Calculated properties

| crystal | case | method | remark | result |
|---|---|---|---|---|
| the gas-phase silylation NbBr5 + Si2Cl6 → Nb(SiCl3)Br4 + SiBrCl3 | - | transition-state theory with Eckart tunneling on r²SCAN-D4//ωB97X-D3(BJ) | not checked against measurements | log₁₀[k_∞(100 °C)/(cm³ molec⁻¹ s⁻¹)] -42.1; log₁₀[k_∞(200 °C)/(cm³ molec⁻¹ s⁻¹)] -36.6; log₁₀[k_∞(300 °C)/(cm³ molec⁻¹ s⁻¹)] -33.1; log₁₀[k_∞(400 °C)/(cm³ molec⁻¹ s⁻¹)] -30.5 |
| the gas-phase abstraction SiH(CH3)3 + CF3 → Si(CH3)3 + CHF3 | - | transition-state theory with Eckart tunneling on PBE0-D3(BJ)//ωB97X-D3(BJ) | - | log₁₀[k_∞(100 °C)/(cm³ molec⁻¹ s⁻¹)] -14.2; log₁₀[k_∞(200 °C)/(cm³ molec⁻¹ s⁻¹)] -14.0; log₁₀[k_∞(300 °C)/(cm³ molec⁻¹ s⁻¹)] -13.9; log₁₀[k_∞(400 °C)/(cm³ molec⁻¹ s⁻¹)] -13.8 |
| gas-phase protolysis Pt(CH3)2(cod) + HBr → Pt(CH3)(cod)Br + CH4 | cod: 1,5-cyclooctadiene | transition-state theory with Eckart tunneling on ωB97M-V//ωB97X-D3(BJ) | this method missed its lab check on rates | log₁₀[k_∞(100 °C)/(cm³ molec⁻¹ s⁻¹)] -18.1; log₁₀[k_∞(200 °C)/(cm³ molec⁻¹ s⁻¹)] -17.3; log₁₀[k_∞(300 °C)/(cm³ molec⁻¹ s⁻¹)] -16.7; log₁₀[k_∞(400 °C)/(cm³ molec⁻¹ s⁻¹)] -16.3 |
| the gas-phase abstraction Sn(CH3)4 + H → Sn(CH2)(CH3)3 + H2 | - | transition-state theory with Eckart tunneling on CCSD(T)//ωB97X-D3(BJ) | this method's rates of abstraction were about tenfold off measurements; its basis overbinds saddles with such heavy atoms, so the barrier is probably too low | log₁₀[k_∞(100 °C)/(cm³ molec⁻¹ s⁻¹)] -15.2; log₁₀[k_∞(200 °C)/(cm³ molec⁻¹ s⁻¹)] -14.2; log₁₀[k_∞(300 °C)/(cm³ molec⁻¹ s⁻¹)] -13.4; log₁₀[k_∞(400 °C)/(cm³ molec⁻¹ s⁻¹)] -12.9 |
| vapor-phase conversion of SnHCl and SiH4 into SnH2 and SiH3Cl by exchange of ligands | - | transition-state theory with Eckart tunneling on r²SCAN-D4//ωB97X-D3(BJ) | not checked against measurements | log₁₀[k_∞(100 °C)/(cm³ molec⁻¹ s⁻¹)] -21.2; log₁₀[k_∞(200 °C)/(cm³ molec⁻¹ s⁻¹)] -19.4; log₁₀[k_∞(300 °C)/(cm³ molec⁻¹ s⁻¹)] -18.3; log₁₀[k_∞(400 °C)/(cm³ molec⁻¹ s⁻¹)] -17.4 |
| the gas-phase abstraction Ni(Me-amd)2 + CH3 → Ni(CH3NC(CH3)NCH2)(Me-amd) + CH4 | Me-amd: N,N'-dimethylacetamidinate | transition-state theory with Eckart tunneling on r²SCAN-D4//ωB97X-D3(BJ) | not checked against measurements | log₁₀[k_∞(100 °C)/(cm³ molec⁻¹ s⁻¹)] -14.3; log₁₀[k_∞(200 °C)/(cm³ molec⁻¹ s⁻¹)] -14.0; log₁₀[k_∞(300 °C)/(cm³ molec⁻¹ s⁻¹)] -13.7; log₁₀[k_∞(400 °C)/(cm³ molec⁻¹ s⁻¹)] -13.6 |
| SiF4 + CH3CH2OH → SiF3OCH2CH3 + HF (gas-phase protonolysis) | - | transition-state theory with Eckart tunneling on PBE0-D3(BJ)//ωB97X-D3(BJ) | the same calculation in ωB97M-V missed its lab check on rates | log₁₀[k_∞(100 °C)/(cm³ molec⁻¹ s⁻¹)] -23.9; log₁₀[k_∞(200 °C)/(cm³ molec⁻¹ s⁻¹)] -21.9; log₁₀[k_∞(300 °C)/(cm³ molec⁻¹ s⁻¹)] -20.6; log₁₀[k_∞(400 °C)/(cm³ molec⁻¹ s⁻¹)] -19.6 |
| gas-phase protolysis of the aluminum complex Al(N(CH3)2)3 by PH3 to give Al(N(CH3)2)2(PH2) + HN(CH3)2 | - | transition-state theory with Eckart tunneling on r²SCAN-D4//ωB97X-D3(BJ) | the same calculation in ωB97M-V missed its lab check on rates | log₁₀[k_∞(100 °C)/(cm³ molec⁻¹ s⁻¹)] -19.2; log₁₀[k_∞(200 °C)/(cm³ molec⁻¹ s⁻¹)] -17.9; log₁₀[k_∞(300 °C)/(cm³ molec⁻¹ s⁻¹)] -17.0; log₁₀[k_∞(400 °C)/(cm³ molec⁻¹ s⁻¹)] -16.4 |
| SiHCl3 + CH3SH → SiCl3SCH3 + H2 (gas-phase protonolysis) | - | transition-state theory with Eckart tunneling on PW6B95-D3(BJ)//ωB97X-D3(BJ) | the same calculation in ωB97M-V missed its lab check on rates | log₁₀[k_∞(100 °C)/(cm³ molec⁻¹ s⁻¹)] -38.1; log₁₀[k_∞(200 °C)/(cm³ molec⁻¹ s⁻¹)] -33.2; log₁₀[k_∞(300 °C)/(cm³ molec⁻¹ s⁻¹)] -30.0; log₁₀[k_∞(400 °C)/(cm³ molec⁻¹ s⁻¹)] -27.6 |
| vapor-phase conversion of NbH2F3 and AlH3 into NbH3F2 and AlH2F by exchange of ligands | - | transition-state theory with Eckart tunneling on PW6B95-D3(BJ)//ωB97X-D3(BJ) | not checked against measurements; in ωB97M-V at 300 °C it's limited by collisions, so only an upper bound; overstated, as the saddle lies below the reactants | log₁₀[k_∞(100 °C)/(cm³ molec⁻¹ s⁻¹)] -9.4; log₁₀[k_∞(200 °C)/(cm³ molec⁻¹ s⁻¹)] -9.3; log₁₀[k_∞(300 °C)/(cm³ molec⁻¹ s⁻¹)] -9.3; log₁₀[k_∞(400 °C)/(cm³ molec⁻¹ s⁻¹)] -9.2 |
| Ir(acac)(CO)2 + HBr → IrH(acac)Br(CO)2 (gas-phase oxidative addition) | acac: acetylacetonate | transition-state theory with Eckart tunneling on PW6B95-D3(BJ)//ωB97X-D3(BJ) | the same calculation in ωB97M-V missed its lab check on rates; may be far slower at low pressure | log₁₀[k_∞(100 °C)/(cm³ molec⁻¹ s⁻¹)] -20.9; log₁₀[k_∞(200 °C)/(cm³ molec⁻¹ s⁻¹)] -19.3; log₁₀[k_∞(300 °C)/(cm³ molec⁻¹ s⁻¹)] -18.2; log₁₀[k_∞(400 °C)/(cm³ molec⁻¹ s⁻¹)] -17.5 |
| the gas-phase ligand exchange BHBr2 + SiH4 → BH2Br + SiH3Br | - | transition-state theory with Eckart tunneling on r²SCAN-D4//ωB97X-D3(BJ) | not checked against measurements | log₁₀[k_∞(100 °C)/(cm³ molec⁻¹ s⁻¹)] -22.8; log₁₀[k_∞(200 °C)/(cm³ molec⁻¹ s⁻¹)] -20.7; log₁₀[k_∞(300 °C)/(cm³ molec⁻¹ s⁻¹)] -19.4; log₁₀[k_∞(400 °C)/(cm³ molec⁻¹ s⁻¹)] -18.4 |
| gas-phase abstraction WH2Cp2 + CF3 → WHCp2 + CHF3 | - | transition-state theory with Eckart tunneling on ωB97M-V//ωB97X-D3(BJ) | not checked against measurements; overstated, as the saddle lies below the reactants; strong spin-orbit coupling is left out | log₁₀[k_∞(100 °C)/(cm³ molec⁻¹ s⁻¹)] -12.7; log₁₀[k_∞(200 °C)/(cm³ molec⁻¹ s⁻¹)] -13.1; log₁₀[k_∞(300 °C)/(cm³ molec⁻¹ s⁻¹)] -13.3; log₁₀[k_∞(400 °C)/(cm³ molec⁻¹ s⁻¹)] -13.5 |
| the gas-phase protolysis BBr(OCH3)2 + CH3OH → B(OCH3)3 + HBr | - | transition-state theory with Eckart tunneling on CCSD(T)//ωB97X-D3(BJ) | the same calculation in ωB97M-V missed its lab check on rates; overstated, as the saddle lies below the reactants; its basis overbinds saddles with such heavy atoms, so the barrier is probably too low | log₁₀[k_∞(100 °C)/(cm³ molec⁻¹ s⁻¹)] -16.5; log₁₀[k_∞(200 °C)/(cm³ molec⁻¹ s⁻¹)] -16.2; log₁₀[k_∞(300 °C)/(cm³ molec⁻¹ s⁻¹)] -15.9; log₁₀[k_∞(400 °C)/(cm³ molec⁻¹ s⁻¹)] -15.8 |
| Ru(cod)(CO)2 + CH4 → RuH(CH3)(cod)(CO)2 (gas phase, oxidative addition) | cod: 1,5-cyclooctadiene | transition-state theory with Eckart tunneling on r²SCAN-D4//ωB97X-D3(BJ) | the same calculation in ωB97M-V missed its lab check on rates; may be far slower at low pressure | log₁₀[k_∞(100 °C)/(cm³ molec⁻¹ s⁻¹)] -23.3; log₁₀[k_∞(200 °C)/(cm³ molec⁻¹ s⁻¹)] -21.3; log₁₀[k_∞(300 °C)/(cm³ molec⁻¹ s⁻¹)] -19.9; log₁₀[k_∞(400 °C)/(cm³ molec⁻¹ s⁻¹)] -18.9 |
| abstraction RhH(CO)4(g) + Br(g) → Rh(CO)4(g) + HBr(g) | - | transition-state theory with Eckart tunneling on r²SCAN-D4//ωB97X-D3(BJ) | not checked against measurements; in ωB97M-V at 300 °C it's limited by collisions, so only an upper bound; overstated, as the saddle lies below the reactants | log₁₀[k_∞(100 °C)/(cm³ molec⁻¹ s⁻¹)] -9.5; log₁₀[k_∞(200 °C)/(cm³ molec⁻¹ s⁻¹)] -9.5; log₁₀[k_∞(300 °C)/(cm³ molec⁻¹ s⁻¹)] -9.4; log₁₀[k_∞(400 °C)/(cm³ molec⁻¹ s⁻¹)] -9.4 |
| the gas-phase ligand exchange Rh(acac)(cod) + AlCl3 → Rh(cod)Cl + Al(acac)Cl2 | acac: acetylacetonate, cod: 1,5-cyclooctadiene | transition-state theory with Eckart tunneling on PW6B95-D3(BJ)//ωB97X-D3(BJ) | not checked against measurements; a lower saddle may exist; a far lower saddle may exist; overstated, as the saddle lies below the reactants | log₁₀[k_∞(100 °C)/(cm³ molec⁻¹ s⁻¹)] -10.0; log₁₀[k_∞(200 °C)/(cm³ molec⁻¹ s⁻¹)] -11.1; log₁₀[k_∞(300 °C)/(cm³ molec⁻¹ s⁻¹)] -11.8; log₁₀[k_∞(400 °C)/(cm³ molec⁻¹ s⁻¹)] -12.4 |
| the gas-phase ligand exchange SiF3CH3 + Al(CH3)3 → SiF2(CH3)2 + Al(CH3)2F | - | transition-state theory with Eckart tunneling on r²SCAN-D4//ωB97X-D3(BJ) | not checked against measurements | log₁₀[k_∞(100 °C)/(cm³ molec⁻¹ s⁻¹)] -21.7; log₁₀[k_∞(200 °C)/(cm³ molec⁻¹ s⁻¹)] -20.3; log₁₀[k_∞(300 °C)/(cm³ molec⁻¹ s⁻¹)] -19.4; log₁₀[k_∞(400 °C)/(cm³ molec⁻¹ s⁻¹)] -18.7 |
| the gas-phase oxidative addition Pt(CH3)2(cod) + N2H4 → Pt(CH3)2(NH2)2(cod) | cod: 1,5-cyclooctadiene | transition-state theory with Eckart tunneling on ωB97M-V//ωB97X-D3(BJ) | this method missed its lab check on rates; spin-contaminated; may be far slower at low pressure | log₁₀[k_∞(100 °C)/(cm³ molec⁻¹ s⁻¹)] -52.4; log₁₀[k_∞(200 °C)/(cm³ molec⁻¹ s⁻¹)] -44.3; log₁₀[k_∞(300 °C)/(cm³ molec⁻¹ s⁻¹)] -39.0; log₁₀[k_∞(400 °C)/(cm³ molec⁻¹ s⁻¹)] -35.2 |
| gas-phase formation of WO(SiCl3)F3 and SiCl3F from WOF4 and Si2Cl6 by silylation | - | transition-state theory with Eckart tunneling on r²SCAN-D4//ωB97X-D3(BJ) | not checked against measurements | log₁₀[k_∞(100 °C)/(cm³ molec⁻¹ s⁻¹)] -38.3; log₁₀[k_∞(200 °C)/(cm³ molec⁻¹ s⁻¹)] -33.5; log₁₀[k_∞(300 °C)/(cm³ molec⁻¹ s⁻¹)] -30.3; log₁₀[k_∞(400 °C)/(cm³ molec⁻¹ s⁻¹)] -28.1 |
| the gas-phase ligand exchange Nb((CH3)3CN)(N(CH3)2)3 + SiH2I2 → Nb((CH3)3CN)(N(CH3)2)2I + SiH2IN(CH3)2 | - | transition-state theory with Eckart tunneling on PW6B95-D3(BJ)//ωB97X-D3(BJ) | not checked against measurements; overstated, as the saddle lies below the reactants | log₁₀[k_∞(100 °C)/(cm³ molec⁻¹ s⁻¹)] -11.0; log₁₀[k_∞(200 °C)/(cm³ molec⁻¹ s⁻¹)] -12.3; log₁₀[k_∞(300 °C)/(cm³ molec⁻¹ s⁻¹)] -13.1; log₁₀[k_∞(400 °C)/(cm³ molec⁻¹ s⁻¹)] -13.7 |
| gas-phase ligand exchange TaH3Cp2 + SiH2Cl2 → TaH2Cp2Cl + SiH3Cl | - | transition-state theory with Eckart tunneling on ωB97M-V//ωB97X-D3(BJ) | not checked against measurements; part of the path wasn't followed, so the barrier may be higher | log₁₀[k_∞(100 °C)/(cm³ molec⁻¹ s⁻¹)] -26.2; log₁₀[k_∞(200 °C)/(cm³ molec⁻¹ s⁻¹)] -23.8; log₁₀[k_∞(300 °C)/(cm³ molec⁻¹ s⁻¹)] -22.2; log₁₀[k_∞(400 °C)/(cm³ molec⁻¹ s⁻¹)] -21.1 |
| gas-phase ligand exchange Ir(CH2CHCHCH2)Cp + Al(CH3)3 → Ir(CH2CHCHCH2)(CH3) + Al(CH3)2Cp | - | transition-state theory with Eckart tunneling on ωB97M-V//ωB97X-D3(BJ) | not checked against measurements; in ωB97M-V at 300 °C it's limited by the products' separation, so only an upper bound | log₁₀[k_∞(100 °C)/(cm³ molec⁻¹ s⁻¹)] -34.1; log₁₀[k_∞(200 °C)/(cm³ molec⁻¹ s⁻¹)] -28.6; log₁₀[k_∞(300 °C)/(cm³ molec⁻¹ s⁻¹)] -25.1; log₁₀[k_∞(400 °C)/(cm³ molec⁻¹ s⁻¹)] -23.0 |
| gas-phase oxygen transfer Cu(acac) + N2O → CuO(acac) + N2 | acac: acetylacetonate | transition-state theory with Eckart tunneling on PW6B95-D3(BJ)//ωB97X-D3(BJ) | the same calculation in ωB97M-V missed its lab check on rates; needs a change of spin, so may be far slower; a path in another spin may be far faster; a far lower saddle may exist | log10 k_HPL (triplet pathway, T = 100 °C, k in cm³/molecule/s) -30.4; log10 k_HPL (triplet pathway, T = 200 °C, k in cm³/molecule/s) -26.8; log10 k_HPL (triplet pathway, T = 300 °C, k in cm³/molecule/s) -24.4; log10 k_HPL (triplet pathway, T = 400 °C, k in cm³/molecule/s) -22.7 |
| W(NH2)3F3 + NH3 → W(NH2)4F2 + HF (gas-phase protonolysis) | - | transition-state theory with Eckart tunneling on r²SCAN-D4//ωB97X-D3(BJ) | the same calculation in ωB97M-V missed its lab check on rates | log₁₀[k_∞(100 °C)/(cm³ molec⁻¹ s⁻¹)] -25.0; log₁₀[k_∞(200 °C)/(cm³ molec⁻¹ s⁻¹)] -22.6; log₁₀[k_∞(300 °C)/(cm³ molec⁻¹ s⁻¹)] -21.0; log₁₀[k_∞(400 °C)/(cm³ molec⁻¹ s⁻¹)] -19.9 |
| the gas-phase abstraction Ru(acac)2(CO)2 + OH → Ru(CH3C(O)CHC(CH2)O)(acac)(CO)2 + H2O | acac: acetylacetonate | transition-state theory with Eckart tunneling on r²SCAN-D4//ωB97X-D3(BJ) | not checked against measurements; overstated, as the saddle lies below the reactants | log₁₀[k_∞(100 °C)/(cm³ molec⁻¹ s⁻¹)] -9.4; log₁₀[k_∞(200 °C)/(cm³ molec⁻¹ s⁻¹)] -10.0; log₁₀[k_∞(300 °C)/(cm³ molec⁻¹ s⁻¹)] -10.5; log₁₀[k_∞(400 °C)/(cm³ molec⁻¹ s⁻¹)] -10.9 |
| vapor-phase conversion of Ta(CH3)3Cl2 and NH2 into Ta(CH2)(CH3)2Cl2 and NH3 by an abstraction mechanism | - | transition-state theory with Eckart tunneling on PW6B95-D3(BJ)//ωB97X-D3(BJ) | not checked against measurements | log₁₀[k_∞(100 °C)/(cm³ molec⁻¹ s⁻¹)] -16.5; log₁₀[k_∞(200 °C)/(cm³ molec⁻¹ s⁻¹)] -15.9; log₁₀[k_∞(300 °C)/(cm³ molec⁻¹ s⁻¹)] -15.4; log₁₀[k_∞(400 °C)/(cm³ molec⁻¹ s⁻¹)] -15.0 |
| vapor-phase conversion of GaH2(C2H5) and SiH4 into GaH3 and SiH3CH2CH3 by exchange of ligands | - | transition-state theory with Eckart tunneling on r²SCAN-D4//ωB97X-D3(BJ) | not checked against measurements | log₁₀[k_∞(100 °C)/(cm³ molec⁻¹ s⁻¹)] -27.6; log₁₀[k_∞(200 °C)/(cm³ molec⁻¹ s⁻¹)] -24.6; log₁₀[k_∞(300 °C)/(cm³ molec⁻¹ s⁻¹)] -22.7; log₁₀[k_∞(400 °C)/(cm³ molec⁻¹ s⁻¹)] -21.3 |
| the gas-phase protolysis Al(C2H5)2(CH3O) + CH3OH → Al(C2H5)(CH3O)2 + C2H6 | - | transition-state theory with Eckart tunneling on PBE0-D3(BJ)//ωB97X-D3(BJ) | the same calculation in ωB97M-V missed its lab check on rates; overstated, as the saddle lies below the reactants | log₁₀[k_∞(100 °C)/(cm³ molec⁻¹ s⁻¹)] -11.7; log₁₀[k_∞(200 °C)/(cm³ molec⁻¹ s⁻¹)] -12.4; log₁₀[k_∞(300 °C)/(cm³ molec⁻¹ s⁻¹)] -12.8; log₁₀[k_∞(400 °C)/(cm³ molec⁻¹ s⁻¹)] -13.0 |
| the gas-phase protolysis In(CH3)3 + H2O2 → In(CH3)2(OOH) + CH4 | - | transition-state theory with Eckart tunneling on ωB97M-V//ωB97X-D3(BJ) | this method missed its lab check on rates | log₁₀[k_∞(100 °C)/(cm³ molec⁻¹ s⁻¹)] -18.2; log₁₀[k_∞(200 °C)/(cm³ molec⁻¹ s⁻¹)] -17.3; log₁₀[k_∞(300 °C)/(cm³ molec⁻¹ s⁻¹)] -16.7; log₁₀[k_∞(400 °C)/(cm³ molec⁻¹ s⁻¹)] -16.3 |
| the gas-phase oxidative addition Rh(hfac)(CO)2 + CH3OH → RhH(CH3O)(hfac)(CO)2 | hfac: hexafluoroacetylacetonate | transition-state theory with Eckart tunneling on PBE0-D3(BJ)//ωB97X-D3(BJ) | the same calculation in ωB97M-V missed its lab check on rates; may be far slower at low pressure | log₁₀[k_∞(100 °C)/(cm³ molec⁻¹ s⁻¹)] -38.5; log₁₀[k_∞(200 °C)/(cm³ molec⁻¹ s⁻¹)] -33.5; log₁₀[k_∞(300 °C)/(cm³ molec⁻¹ s⁻¹)] -30.1; log₁₀[k_∞(400 °C)/(cm³ molec⁻¹ s⁻¹)] -27.7 |
| the gas-phase abstraction B(CH3)3 + CF3 → B(CH2)(CH3)2 + CHF3 | - | transition-state theory with Eckart tunneling on PW6B95-D3(BJ)//ωB97X-D3(BJ) | - | log₁₀[k_∞(100 °C)/(cm³ molec⁻¹ s⁻¹)] -16.7; log₁₀[k_∞(200 °C)/(cm³ molec⁻¹ s⁻¹)] -16.2; log₁₀[k_∞(300 °C)/(cm³ molec⁻¹ s⁻¹)] -15.8; log₁₀[k_∞(400 °C)/(cm³ molec⁻¹ s⁻¹)] -15.4 |